## Au3Ag3Sn2 (space group Amm2), -2.4% biaxial strain in the (001) plane
DFT-PBE results
average in-plane normal stress (+ tensile, − compressive): -1.726 GPa